Calculated properties

Crystal  Case  Theory  Remark  Result
bare rutile GeO2(110)  etch step *Ge + *OH + HCl(g) → *Ge-Cl + H2O(g) (HCl turning OH into H2O; once the site has reacted with 1 HCl), 1.07 nm² cell  transition-state theory on rev-vdW-DF2//r2SCAN+rVV10  not checked against measurements; sensitive to the slab's thickness; the products lie above the transition state  log₁₀ of the barrier-crossing rate (s⁻¹ per free site) from the gas phase at 600 °C and 1 Torr 4.5; log10(k/s⁻¹) for barrier crossing from the adsorbed state at 25 °C 11.4; log10(k/s⁻¹) for barrier crossing from the adsorbed state at 250 °C 11.6; log10(k/s⁻¹) for barrier crossing from the adsorbed state at 600 °C 11.8
clean InAs(111)B-2×2  reaction H2O(g) → OH* + H* (dissociative adsorption) at two atoms of one trimer (bare As and bare As), 1.92 nm² cell  transition-state theory on r2SCAN+rVV10  this method missed its lab check on barriers  log10 r (r in s⁻¹ per free site), from the gas phase at 1 Torr and 400 °C -6.4; log10 r (r in s⁻¹ per free site), from the gas phase at 1 Torr and 550 °C -4.7; log10 r (r in s⁻¹ per free site), from the gas phase at 1 Torr and 700 °C -3.5; log10(k/s⁻¹) from the adsorbed state at 400 °C 0.5; log10(k/s⁻¹) from the adsorbed state at 550 °C 2.4; log10(k/s⁻¹) from the adsorbed state at 700 °C 3.7
diamond(001)-2×1 with H on all other surface sites  reaction H(g) + Cl* → HCl(g) (abstraction by a radical) at a surface C atom, adjacent C-H group, surface supercell of 1.01 nm²  transition-state theory on ωB97M-V//r2SCAN+rVV10 with a CCSD(T) cluster correction  r2SCAN+rVV10 missed its lab check on barriers  log10 r (r in s⁻¹ per free site), from the gas phase at 1 Torr and 700 °C 4.3; log10 r (r in s⁻¹ per free site), from the gas phase at 1 Torr and 900 °C 4.6; log10 r (r in s⁻¹ per free site), from the gas phase at 1 Torr and 1100 °C 4.8
clean InN(000-1)-2×2 with In adatoms  reaction CH4(g) → CH3* + H* (dissociative adsorption; CH3 goes to the In adatom and H to the N rest atom) at an adatom and the nearest rest atom (bare In and bare N), 1.30 nm² cell  transition-state theory on HSE06-D3(BJ)//r2SCAN+rVV10  r2SCAN+rVV10 missed its lab check on barriers; a spin crossing wasn't calculated  log10 r (r in s⁻¹ per free site), from the gas phase at 1 Torr and 400 °C 3.4; log10 r (r in s⁻¹ per free site), from the gas phase at 1 Torr and 550 °C 3.7; log10 r (r in s⁻¹ per free site), from the gas phase at 1 Torr and 700 °C 4.0; log10(k/s⁻¹) from the adsorbed state at 400 °C 9.8; log10(k/s⁻¹) from the adsorbed state at 550 °C 10.4
β-Si3N4(0001) bearing 6.0 NH2 groups and 6.0 NH groups per nm²  reaction N-Zr(NEtMe)3* + NH3 → N-Zr(NH2)(NEtMe)2* + HNEtMe (co-reactant's ligand exchange; following N-H* + Zr(NEtMe)4 → N-Zr(NEtMe)3* + HNEtMe; the grafted Zr is bonded to one NH and one NH2 of the surface), 1.50 nm² slab cell  transition-state theory on RPBE//r2SCAN+rVV10  r2SCAN+rVV10 missed its lab check on barriers  log10 r (r in s⁻¹ per free site), from the gas phase at 1 Torr and 100 °C -3.2; log10 r (r in s⁻¹ per free site), from the gas phase at 1 Torr and 200 °C -2.0; log10 r (r in s⁻¹ per free site), from the gas phase at 1 Torr and 300 °C -1.2; log10 r (r in s⁻¹ per free site), from the gas phase at 1 Torr and 400 °C -0.6; log10(k/s⁻¹) from the adsorbed state at 100 °C 3.6; log10(k/s⁻¹) from the adsorbed state at 200 °C 5.5
H-passivated Ge(111), one H per top Ge  reaction Ge-H* + InMe3 → Ge-InMe2* + CH4 (ligand exchange on a hydrogen-ended surface), 1.25 nm² slab cell  transition-state theory on ωB97M-V//r2SCAN+rVV10 with a CCSD(T) cluster correction  not checked against measurements  log10 r (r in s⁻¹ per free site), from the gas phase at 1 Torr and 100 °C -9.8; log10 r (r in s⁻¹ per free site), from the gas phase at 1 Torr and 200 °C -7.7; log10 r (r in s⁻¹ per free site), from the gas phase at 1 Torr and 300 °C -6.4; log10 r (r in s⁻¹ per free site), from the gas phase at 1 Torr and 400 °C -5.4; log10(k/s⁻¹) from the adsorbed state at 100 °C -3.2; log10(k/s⁻¹) from the adsorbed state at 200 °C 0.1
Si(111), with one F on each top Si atom  etch step (*Si)2SiF2 + Br2(g) → (*Si)SiBrF2 + *SiBr (Br2 breaking the Si-Si back bond; once the site has reacted with 1 F2), 1.15 nm² cell  transition-state theory on HSE06-D3(BJ)//r2SCAN+rVV10 with a ωB97M-V cluster correction  r2SCAN+rVV10 missed its lab check on barriers; a lower path may exist; an adsorbed atom starts beneath the surface  log₁₀ of the barrier-crossing rate (s⁻¹ per free site) from the gas phase at 25 °C and 1 Torr -17.3; log₁₀ of the barrier-crossing rate (s⁻¹ per free site) from the gas phase at 250 °C and 1 Torr -9.0; log₁₀ of the barrier-crossing rate (s⁻¹ per free site) from the gas phase at 600 °C and 1 Torr -4.4; log10(k/s⁻¹) for barrier crossing from the adsorbed state at 25 °C -10.0; log10(k/s⁻¹) for barrier crossing from the adsorbed state at 250 °C -0.5
hydroxylated monoclinic HfO2 (-111) with terminal OH, bridging OH and H2O densities of 2.3, 2.3 and 2.3 nm⁻² respectively  reaction O-H* + GaMe3 → O-GaMe2* + CH4 (first ligand exchange), 1.31 nm² slab cell  transition-state theory on rev-vdW-DF2//r2SCAN+rVV10  r2SCAN+rVV10 missed its lab check on barriers  log10 r (r in s⁻¹ per free site), from the gas phase at 1 Torr and 100 °C 2.4; log10 r (r in s⁻¹ per free site), from the gas phase at 1 Torr and 200 °C 1.9; log10 r (r in s⁻¹ per free site), from the gas phase at 1 Torr and 300 °C 1.5; log10 r (r in s⁻¹ per free site), from the gas phase at 1 Torr and 400 °C 1.3
otherwise H-covered 4H-SiC(0001)  reaction H(g) + Cl* → HCl(g) (abstraction by a radical) at a surface Si atom, adjacent Si-H group, surface supercell of 0.98 nm²  transition-state theory on ωB97M-V//r2SCAN+rVV10  r2SCAN+rVV10 missed its lab check on barriers  log10 r (r in s⁻¹ per free site), from the gas phase at 1 Torr and 1100 °C 2.5; log10 r (r in s⁻¹ per free site), from the gas phase at 1 Torr and 1350 °C 3.0; log10 r (r in s⁻¹ per free site), from the gas phase at 1 Torr and 1600 °C 3.4
a-SiO2 with 4.1 F/nm²  etch step (*O)2SiF2 + Cl2(g) → (*O)SiClF2 + *OCl (Cl2 breaking the Si-O back bond; once the site has reacted with 1 HF), initial Si site coordination: 2 F at 1.56/1.57 Å + 2 O at 1.60/1.60 Å, A_cell = 1.45 nm²  transition-state theory on ωB97M-V//r2SCAN+rVV10 with a CCSD(T) cluster correction  r2SCAN+rVV10 missed its lab check on barriers; a lower path may exist; one patch of a glass that a learned potential made; one site of one small amorphous model; the surface is metastable, as it has a lower form  log10 r (r in s⁻¹ per free site) from the gas phase at 1 Torr, 25 °C -58.2; log10 r (r in s⁻¹ per free site) from the gas phase at 1 Torr, 250 °C -32.7; log10 r (r in s⁻¹ per free site) from the gas phase at 1 Torr, 600 °C -19.0; log10(k/s⁻¹) from the adsorbed state at 25 °C -52.5; log10(k/s⁻¹) from the adsorbed state at 250 °C -25.3; log10(k/s⁻¹) from the adsorbed state at 600 °C -10.8
clean GaAs(110)  reaction AsH3(g) → AsH2* + H* (dissociative adsorption; AsH2 goes to the In atom and H to the As atom) at two bonded surface atoms (bare In and bare As), 1.35 nm² cell  transition-state theory on RPBE//r2SCAN+rVV10  r2SCAN+rVV10 missed its lab check on barriers  log10 r (r in s⁻¹ per free site), from the gas phase at 1 Torr and 400 °C -6.4; log10 r (r in s⁻¹ per free site), from the gas phase at 1 Torr and 550 °C -4.7; log10 r (r in s⁻¹ per free site), from the gas phase at 1 Torr and 700 °C -3.5
AlN (10-10) surface, otherwise clean  reaction Al(CH3)3(g) + NH2* → NH(Al(CH3)2)* + CH4(g) (exchange with a surface group; the two bonds swap partners) at a surface Al atom, adjacent N-H group, surface supercell of 1.23 nm²  transition-state theory on rev-vdW-DF2//r2SCAN+rVV10  not checked against measurements  log10 r (r in s⁻¹ per free site), from the gas phase at 1 Torr and 1100 °C 0.4; log10 r (r in s⁻¹ per free site), from the gas phase at 1 Torr and 1350 °C 0.3; log10 r (r in s⁻¹ per free site), from the gas phase at 1 Torr and 1600 °C 0.2; log10(k/s⁻¹) from the adsorbed state at 1100 °C 7.8; log10(k/s⁻¹) from the adsorbed state at 1350 °C 8.7; log10(k/s⁻¹) from the adsorbed state at 1600 °C 9.3
clean bixbyite Y2O3(111) surface  etch step *Y + *OH + HF(g) → *Y-F + H2O(g) (HF turning OH into H2O; once the site has reacted with 1 HF), periodic slab with a lateral area of 1.94 nm²  transition-state theory on rev-vdW-DF2//r2SCAN+rVV10  not checked against measurements; a higher saddle may lie on the way; the barrier may be largely the molecule's release from another site  log₁₀ of the barrier-crossing rate (s⁻¹ per free site) from the gas phase at 600 °C and 1 Torr 3.1; log10(k/s⁻¹) for barrier crossing from the adsorbed state at 25 °C -4.4; log10(k/s⁻¹) for barrier crossing from the adsorbed state at 250 °C 3.2; log10(k/s⁻¹) for barrier crossing from the adsorbed state at 600 °C 7.2
otherwise clean GaAs(001)-c(4×4)α  reaction PH3(g) + Cl* → PH2* + HCl(g) (exchange with a surface group; the molecule's H atom bonds to the surface group's Cl atom, and the rest of the molecule stays on the surface) at a surface Ga atom, neighbouring As bonded to H, the block's central dimer, 1.28 nm² in-plane cell  transition-state theory on RPBE//r2SCAN+rVV10  not checked against measurements; the barrier may be largely the molecule's release from another site  log10 r (r in s⁻¹ per free site), from the gas phase at 1 Torr and 400 °C -6.4; log10 r (r in s⁻¹ per free site), from the gas phase at 1 Torr and 550 °C -4.5; log10 r (r in s⁻¹ per free site), from the gas phase at 1 Torr and 700 °C -3.2; log10(k/s⁻¹) from the adsorbed state at 400 °C 2.0; log10(k/s⁻¹) from the adsorbed state at 550 °C 4.0
bare monoclinic WO3(001)  etch step SF6(g) → F (on 1 W) + SF5 (on 1 O) (SF6 breaking its S-F bond), 1.08 nm² cell  transition-state theory on RPBE//r2SCAN+rVV10  not checked against measurements; a lower path may exist  log10 r (r in s⁻¹ per free site) from the gas phase at 1 Torr, 25 °C -52.5; log10 r (r in s⁻¹ per free site) from the gas phase at 1 Torr, 250 °C -29.0; log10 r (r in s⁻¹ per free site) from the gas phase at 1 Torr, 600 °C -16.4
ScF3(100) (5-fold-coordinated site)  ligand transfer F* + SiHCl(CH3)2 → Cl* + SiHF(CH3)2, which hands Cl to a top Sc atom (originally bonded to 5 F), lateral cell area of 1.62 nm²  transition-state theory on ωB97M-V//r2SCAN+rVV10  r2SCAN+rVV10 missed its lab check on barriers; a lower path may exist  log10 r (r in s⁻¹ per free site) from the gas phase at 1 Torr, 150 °C 3.2; log10 r (r in s⁻¹ per free site) from the gas phase at 1 Torr, 250 °C 2.5; log10 r (r in s⁻¹ per free site) from the gas phase at 1 Torr, 350 °C 2.0; log10(k/s⁻¹) from the adsorbed state at 150 °C 4.3; log10(k/s⁻¹) from the adsorbed state at 250 °C 5.8; log10(k/s⁻¹) from the adsorbed state at 350 °C 6.7
a-Si2N2O with coverages of 1.7 nm⁻² for NH2, 3.4 nm⁻² for OH and 3.4 nm⁻² for NH  etch step (*NH)(*O)Si(OH)2 + H2O(g) → (*NH)Si(OH)3 + *OH (H2O breaking the Si-O back bond, with a neighbouring group of the surface as the proton's relay; once the site has reacted with 1 H2O), at the Si atom initially coordinated to three O at 1.62, 1.63 and 1.66 Å and one N at 1.71 Å, breaking the 1.66 Å bond, 1.18 nm² supercell  transition-state theory on rev-vdW-DF2//r2SCAN+rVV10  r2SCAN+rVV10 missed its lab check on barriers; its edge-sharing tetrahedra may be unusually reactive; one patch of a glass that a learned potential made; one site of one small amorphous model; the surface is metastable, as it has a lower form  log₁₀ of the barrier-crossing rate (s⁻¹ per free site) from the gas phase at 250 °C and 1 Torr -10.6; log₁₀ of the barrier-crossing rate (s⁻¹ per free site) from the gas phase at 600 °C and 1 Torr -5.7; log10(k/s⁻¹) for barrier crossing from the adsorbed state at 25 °C -20.4; log10(k/s⁻¹) for barrier crossing from the adsorbed state at 250 °C -6.6; log10(k/s⁻¹) for barrier crossing from the adsorbed state at 600 °C 0.8
(110)-oriented ZnF2 surface  ligand transfer F* + SiHCl(CH3)2 → H* + SiFCl(CH3)2, which hands H to a top Zn atom (originally bonded to 5 F), lateral cell area of 1.65 nm²  transition-state theory on RPBE//r2SCAN+rVV10  r2SCAN+rVV10 missed its lab check on barriers; a lower path may exist; the barrier may be largely the molecule's release from another site  log10 r (r in s⁻¹ per free site) from the gas phase at 1 Torr, 150 °C -19.0; log10 r (r in s⁻¹ per free site) from the gas phase at 1 Torr, 250 °C -15.4; log10 r (r in s⁻¹ per free site) from the gas phase at 1 Torr, 350 °C -12.9
m-ZrO2(-111) fluorinated to 18.0 F per nm²  ligand transfer F* + HCOOH → HCOO* + HF, which hands HCOO to a top Zr atom (originally bonded to 5 F and 3 O), lateral cell area of 1.33 nm²  transition-state theory on r2SCAN+rVV10  this method missed its lab check on barriers; the products lie above the transition state; the starting site has a lower form; the surface is metastable, as it has a lower form  log10 r (r in s⁻¹ per free site) from the gas phase at 1 Torr, 250 °C 4.1; log10 r (r in s⁻¹ per free site) from the gas phase at 1 Torr, 350 °C 3.4; log10(k/s⁻¹) from the adsorbed state at 150 °C 3.5; log10(k/s⁻¹) from the adsorbed state at 250 °C 5.1; log10(k/s⁻¹) from the adsorbed state at 350 °C 6.2
clean Pt(111) slab  etch step CF4(g) → CF3 (on 1 Pt) + F (on 1 Pt) (CF4 breaking its C-F bond), lateral cell area of 1.07 nm²  transition-state theory on r2SCAN+rVV10  not checked against measurements; its electronic state is in doubt  log10 r (r in s⁻¹ per free site) from the gas phase at 1 Torr, 25 °C -34.8; log10 r (r in s⁻¹ per free site) from the gas phase at 1 Torr, 250 °C -18.0; log10 r (r in s⁻¹ per free site) from the gas phase at 1 Torr, 600 °C -8.8; log10(k/s⁻¹) from the adsorbed state at 25 °C -28.9; log10(k/s⁻¹) from the adsorbed state at 250 °C -10.7; log10(k/s⁻¹) from the adsorbed state at 600 °C -0.9
dimer-reconstructed (100) face of Si0.5Ge0.5 with OH bound to each dimer's silicon atom and H to its germanium partner, alternating sides along the row  etch step (*Ge)2(*GeH)Si(OH) + H2O(g) → (*Ge)2Si(OH)2 + *GeH2 (H2O breaking the Si-Ge dimer bond), at the silicon atom that originally has one 1.66 Å Si-O bond and 2.39, 2.39 and 2.46 Å Si-Ge bonds, losing the 2.46 Å bond, 1.22 nm² per cell  transition-state theory on HSE06-D3(BJ)//r2SCAN+rVV10  r2SCAN+rVV10 missed its lab check on barriers; one random arrangement of the alloy  log₁₀ of the barrier-crossing rate (s⁻¹ per free site) from the gas phase at 25 °C and 1 Torr -11.9; log₁₀ of the barrier-crossing rate (s⁻¹ per free site) from the gas phase at 250 °C and 1 Torr -5.9; log₁₀ of the barrier-crossing rate (s⁻¹ per free site) from the gas phase at 600 °C and 1 Torr -2.6; log10(k/s⁻¹) for barrier crossing from the adsorbed state at 25 °C -9.5; log10(k/s⁻¹) for barrier crossing from the adsorbed state at 250 °C 0.0; log10(k/s⁻¹) for barrier crossing from the adsorbed state at 600 °C 5.0
hydroxylated α-Al2O3(0001), with 15.3 bridging OH per nm²  reaction O-AlMe(OiPr)* + N2O → O-Al(OMe)(OiPr)* + N2 (oxidant's insertion; following O-H* + AlMe2(OiPr) → O-AlMe(OiPr)* + CH4; the grafted Al is bonded to one O and one OH of the surface), periodic cell with a 1.37 nm² cross section  transition-state theory on r2SCAN+rVV10  not checked against measurements  log10 of the barrier-crossing rate in s⁻¹ per vacant site from the gas phase at 100 °C and 1 Torr -11.6; log10 of the barrier-crossing rate in s⁻¹ per vacant site from the gas phase at 200 °C and 1 Torr -8.7; log10 of the barrier-crossing rate in s⁻¹ per vacant site from the gas phase at 300 °C and 1 Torr -6.7; log10 of the barrier-crossing rate in s⁻¹ per vacant site from the gas phase at 400 °C and 1 Torr -5.3; log10(k/s⁻¹) from the adsorbed state at 100 °C -7.0; log10(k/s⁻¹) from the adsorbed state at 200 °C -3.1